Calculated properties

Calculations on Cu2Mo3Se4 (space group P-1) (r2SCAN-optimized geometry with lattice parameters a < b < c) with LAK + Boltzmann transport with a constant mean free path (remark: the same calculation in r2SCAN missed its lab check; the mean Hall coefficient's sign depends on the scattering that is assumed; so anisotropic that a polycrystal's value can lie far from the mean) yield an ordinary weak-field Hall coefficient at 295 K (negative if electron-like) (averaged over directions) of 10.6 ×10⁻¹⁰ m³/C.

Calculations on HfCo3B2 (space group P6/mmm) (r2SCAN structure) with r2SCAN with spin–orbit coupling + Boltzmann transport with a constant relaxation time (remark: the same calculation in r2SCAN missed its lab check on Hall coefficients for a constant mean free path; the lattice has imaginary phonons at 295 K in one or more functionals; so anisotropic that a polycrystal's value can lie far from the mean) yield an ordinary weak-field Hall coefficient at 295 K (negative if electron-like) (field along a) of 1.11 ×10⁻¹⁰ m³/C, an ordinary weak-field Hall coefficient at 295 K (negative if electron-like) (field along c) of -1.66 ×10⁻¹⁰ m³/C and an ordinary weak-field Hall coefficient at 295 K (negative if electron-like) (averaged over directions) of 0.189 ×10⁻¹⁰ m³/C.

With r2SCAN + Boltzmann transport with a constant mean free path, we obtain for SrNi2P2 (space group I4/mmm) (at the r2SCAN equilibrium geometry) (remark: this method missed its lab check; a component's sign depends on the scattering that is assumed; the bands' parts of the mean Hall coefficient nearly cancel, so unequal scattering could change even its sign; so anisotropic that a polycrystal's value can lie far from the mean) an ordinary weak-field Hall coefficient at 295 K (negative if electron-like) (field along a) of -0.104 ×10⁻¹⁰ m³/C, an ordinary weak-field Hall coefficient at 295 K (negative if electron-like) (field along c) of 0.378 ×10⁻¹⁰ m³/C and an ordinary weak-field Hall coefficient at 295 K (negative if electron-like) (averaged over directions) of 0.056 ×10⁻¹⁰ m³/C.

With HSE06 + Boltzmann transport with a constant relaxation time, we obtain for SrRh6As4 (space group P-6m2) (at the r2SCAN equilibrium geometry) (remark: the same calculation in r2SCAN missed its lab check on Hall coefficients for a constant mean free path; a component's sign depends on the scattering that is assumed) an ordinary weak-field Hall coefficient at 295 K (negative if electron-like) (field along a) of -2.32 ×10⁻¹⁰ m³/C, an ordinary weak-field Hall coefficient at 295 K (negative if electron-like) (field along c) of 0.952 ×10⁻¹⁰ m³/C and an ordinary weak-field Hall coefficient at 295 K (negative if electron-like) (averaged over directions) of -1.23 ×10⁻¹⁰ m³/C.

Calculations on Ni5Ga3Sn2 (space group Cmcm) (at the r2SCAN equilibrium geometry, lattice constants ordered a < c < b) with r2SCAN with spin–orbit coupling + Boltzmann transport with a constant mean free path (remark: the same calculation in r2SCAN missed its lab check; so anisotropic that a polycrystal's value can lie far from the mean) yield an ordinary weak-field Hall coefficient at 295 K (negative if electron-like) (field along a) of 3.17 ×10⁻¹⁰ m³/C, an ordinary weak-field Hall coefficient at 295 K (negative if electron-like) (field along b) of 0.035 ×10⁻¹⁰ m³/C, an ordinary weak-field Hall coefficient at 295 K (negative if electron-like) (field along c) of 0.246 ×10⁻¹⁰ m³/C and an ordinary weak-field Hall coefficient at 295 K (negative if electron-like) (averaged over directions) of 1.15 ×10⁻¹⁰ m³/C.

Calculations on ScPtGa (space group Pnma) (r2SCAN structure, axes b < a < c) with LAK + Boltzmann transport with a constant relaxation time (remark: the same calculation in r2SCAN missed its lab check on Hall coefficients for a constant mean free path; a component's sign depends on the scattering that is assumed; so anisotropic that a polycrystal's value can lie far from the mean) yield an ordinary weak-field Hall coefficient at 295 K (negative if electron-like) (field along a) of 5.75 ×10⁻¹⁰ m³/C, an ordinary weak-field Hall coefficient at 295 K (negative if electron-like) (field along b) of 1.93 ×10⁻¹⁰ m³/C, an ordinary weak-field Hall coefficient at 295 K (negative if electron-like) (field along c) of 1.26 ×10⁻¹⁰ m³/C and an ordinary weak-field Hall coefficient at 295 K (negative if electron-like) (averaged over directions) of 2.98 ×10⁻¹⁰ m³/C.

Calculations on cubic Laves phase NaPt2 (at the r2SCAN equilibrium geometry) with PBEsol + Boltzmann transport with a constant mean free path (remark: the same calculation in r2SCAN missed its lab check) yield an ordinary weak-field Hall coefficient at 295 K (negative if electron-like) of 1.76 ×10⁻¹⁰ m³/C.

Calculations on YAl2Si2 (space group P-3m1) (r2SCAN structure) with HSE06 + Boltzmann transport with a constant mean free path (remark: the same calculation in r2SCAN missed its lab check; so anisotropic that a polycrystal's value can lie far from the mean) yield an ordinary weak-field Hall coefficient at 295 K (negative if electron-like) (field along a) of -8.19 ×10⁻¹⁰ m³/C, an ordinary weak-field Hall coefficient at 295 K (negative if electron-like) (field along c) of -2.74 ×10⁻¹⁰ m³/C and an ordinary weak-field Hall coefficient at 295 K (negative if electron-like) (averaged over directions) of -6.37 ×10⁻¹⁰ m³/C.

With r2SCAN + Boltzmann transport with a constant relaxation time, we obtain for BaAg (space group Pnma) (r2SCAN structure, axes b < c < a) (remark: this method missed its lab check on Hall coefficients for a constant mean free path; the mean Hall coefficient's sign depends on the scattering that is assumed) an ordinary weak-field Hall coefficient at 295 K (negative if electron-like) (field along a) of 5.46 ×10⁻¹⁰ m³/C, an ordinary weak-field Hall coefficient at 295 K (negative if electron-like) (field along b) of -8.79 ×10⁻¹⁰ m³/C, an ordinary weak-field Hall coefficient at 295 K (negative if electron-like) (field along c) of 8.59 ×10⁻¹⁰ m³/C and an ordinary weak-field Hall coefficient at 295 K (negative if electron-like) (averaged over directions) of 1.75 ×10⁻¹⁰ m³/C.

Calculations on CaNiGe2 (space group Cmcm) (r2SCAN-relaxed structure, c < a < b) with r2SCAN + Boltzmann transport with a constant relaxation time (remark: this method missed its lab check on Hall coefficients for a constant mean free path; a component's sign depends on the scattering that is assumed) yield an ordinary weak-field Hall coefficient at 295 K (negative if electron-like) (field along a) of 2.73 ×10⁻¹⁰ m³/C, an ordinary weak-field Hall coefficient at 295 K (negative if electron-like) (field along b) of 0.316 ×10⁻¹⁰ m³/C, an ordinary weak-field Hall coefficient at 295 K (negative if electron-like) (field along c) of 0.969 ×10⁻¹⁰ m³/C and an ordinary weak-field Hall coefficient at 295 K (negative if electron-like) (averaged over directions) of 1.34 ×10⁻¹⁰ m³/C.

Calculations on MgAuGa (space group P-62m) (at the r2SCAN equilibrium geometry) with r2SCAN with spin–orbit coupling + Boltzmann transport with a constant mean free path (remark: the same calculation in r2SCAN missed its lab check; the mean Hall coefficient's sign depends on the scattering that is assumed) yield an ordinary weak-field Hall coefficient at 295 K (negative if electron-like) (field along a) of -0.039 ×10⁻¹⁰ m³/C, an ordinary weak-field Hall coefficient at 295 K (negative if electron-like) (field along c) of 2.45 ×10⁻¹⁰ m³/C and an ordinary weak-field Hall coefficient at 295 K (negative if electron-like) (averaged over directions) of 0.790 ×10⁻¹⁰ m³/C.

With r2SCAN with spin–orbit coupling + Boltzmann transport with a constant relaxation time, we obtain for monoclinic TaS3 (crystal structure from r2SCAN, cell edges b, a, c in order of increasing length) (remark: the same calculation in r2SCAN missed its lab check on Hall coefficients for a constant mean free path; without dispersion, so weakly bound layers or chains may lie too far apart; a component's sign depends on the scattering that is assumed; so anisotropic that a polycrystal's value can lie far from the mean; numerically unsure, as it hardly conducts in one direction) an ordinary weak-field Hall coefficient at 295 K (negative if electron-like) (averaged over directions) of -18.0 ×10⁻¹⁰ m³/C.

With HSE06 + Boltzmann transport with a constant relaxation time, we obtain for Li2AgIn (space group F-43m) (at the r2SCAN equilibrium geometry) (remark: the same calculation in r2SCAN missed its lab check on Hall coefficients for a constant mean free path) an ordinary weak-field Hall coefficient at 295 K (negative if electron-like) of 0.986 ×10⁻¹⁰ m³/C.

With PBEsol + Boltzmann transport with a constant mean free path, we obtain for W2NiB2 (space group Immm) (r2SCAN-optimized geometry with lattice parameters a < b < c) (remark: the same calculation in r2SCAN missed its lab check) an ordinary weak-field Hall coefficient at 295 K (negative if electron-like) (field along a) of 6.95 ×10⁻¹⁰ m³/C, an ordinary weak-field Hall coefficient at 295 K (negative if electron-like) (field along b) of -4.70 ×10⁻¹⁰ m³/C, an ordinary weak-field Hall coefficient at 295 K (negative if electron-like) (field along c) of 4.27 ×10⁻¹⁰ m³/C and an ordinary weak-field Hall coefficient at 295 K (negative if electron-like) (averaged over directions) of 2.17 ×10⁻¹⁰ m³/C.

Calculations on fcc Au (at the r2SCAN equilibrium geometry) with HSE06 + Boltzmann transport with a constant relaxation time (remark: the same calculation in r2SCAN missed its lab check on Hall coefficients for a constant mean free path) yield an ordinary weak-field Hall coefficient at 295 K (negative if electron-like) of -0.791 ×10⁻¹⁰ m³/C.

With PBEsol + Boltzmann transport with a constant mean free path, we obtain for Li3Ga2 (space group R-3m) (at the r2SCAN equilibrium geometry) (remark: the same calculation in r2SCAN missed its lab check) an ordinary weak-field Hall coefficient at 295 K (negative if electron-like) (field along a) of 1.98 ×10⁻¹⁰ m³/C, an ordinary weak-field Hall coefficient at 295 K (negative if electron-like) (field along c) of 5.39 ×10⁻¹⁰ m³/C and an ordinary weak-field Hall coefficient at 295 K (negative if electron-like) (averaged over directions) of 3.12 ×10⁻¹⁰ m³/C.